DFT results

monoclinic AgZnBi in C2/m, monoclinic was studied in r2SCAN, where its volume equals 22.8 Å³/atom.
MgCdZn3Se5 in Imm2 was studied in optPBE-vdW, where its volume equals 25.7 Å³/atom.
Within PBEsol, orthorhombic ReRh2 in Immm, orthorhombic is found to have a density of states within about 0.2 eV of the Fermi level of 0.895 states/eV per atom, a mean Fermi velocity of 4.512 10⁵ m/s, a shear modulus (Hill average) of 193.1 GPa, a Young's modulus (Hill average) of 486.8 GPa, a Drude plasma energy (mean over directions) of 6.921 eV and a resistivity times mean free path, ρλ (mean over directions) of 6.364 10⁻¹⁶ Ω m².
BeLi2Cl4 in I-42m was studied in PBEsol, where its elastic constant C33 equals 26.12 GPa, its elastic constant C44 equals 10.81 GPa, its Poisson's ratio (Hill average) equals 0.326, its longitudinal speed of sound in a polycrystal equals 3.840 km/s, its transverse speed of sound in a polycrystal equals 1.950 km/s and its elastic Debye temperature equals 234.2 K.
rhombohedral PbSnSSe in R3m, rhombohedral (-3% biaxial strain in the (0001) plane, other dimensions held) was studied in SevenNet-0 (machine-learned potential), where its energy relative to the unstrained cell equals 16.23 meV/atom and its mean in-plane stress, positive in tension equals -3.304 GPa.
Within SevenNet-0 (machine-learned potential), hexagonal CaTiB4 in P6/mmm, hexagonal is found to have a bulk modulus of 250 GPa.
Within MACE-MPA-0+D3(BJ) (machine-learned potential), cubic MgCd3O4 in P-43m, cubic (+1.5% uniaxial strain along [110]) is found to have a volume of 15.3 Å³/atom.
SnTaNbO6 in Cm (+0.5% biaxial strain in the (001) plane) was studied in PBEsol, where its energy relative to the unstrained cell equals 0.459 meV/atom and its mean in-plane stress, positive in tension equals 1.016 GPa.
Within PBEsol, AlB2As3 in P3m1 (remark: without LO-TO splitting) is found to have a highest zone-center phonon of 659 cm-1.
rhombohedral CaAg4Au in R3m, rhombohedral was studied in PBEsol, where its density of states within about 0.4 eV of the Fermi level equals 0.391 states/eV per atom, its shear modulus (Hill average) equals 31.50 GPa, its Young's modulus (Hill average) equals 84.92 GPa, its highest zone-centre vibration of the computed cell equals 249.4 cm⁻¹, its energy of mixing from CaAu5 and CaAg5 in the F-43m structure equals -28.29 meV/atom and its Poisson's ratio (Hill average) equals 0.348.
rhombohedral GeIn2S2Te2 in R3m, rhombohedral was studied in rVV10, where its density equals 5.487 g/cm³, its mean distance to the nearest neighbour equals 2.798 Å, its lattice constant a equals 4.061 Å and its mean distance from the Ge site to its 6 nearest neighbours equals 2.989 Å.
Within PET-OMAD-S (machine-learned potential), tetragonal AgCu2AsTe4 in I-42m, tetragonal (-1.6% biaxial strain in the (001) plane) (remark: without LO-TO splitting) is found to have a highest zone-center phonon of 197 cm-1.
orthorhombic SrSnO3 in Imma, orthorhombic (+6.75% shear strain between [001] and [100]) was studied in r2SCAN, where its lowest optical phonon at the zone centre (negative if imaginary) equals 30.72 cm⁻¹, its mean electronic relative permittivity equals 3.985 and its long-wavelength refractive index (mean over directions) equals 1.996.
Within LDA, orthorhombic Ba3SeTe2 in Immm, orthorhombic is found to have a calculated band gap of 1.37 eV.
Within r2SCAN, Zn2GeO4 in I-42d is found to have a density of 5.268 g/cm³, a mean distance to the nearest neighbour of 1.817 Å, a lattice constant a of 7.118 Å, a lattice constant c of 6.654 Å and a mean distance from the Ge site to its 4 nearest neighbours of 1.760 Å. As measured, Zn2GeO4 (R-3) has a density of 4.823 g/cm³.
Within LDA, MgLuYAl in F-43m is found to have a calculated band gap of 0.00 eV.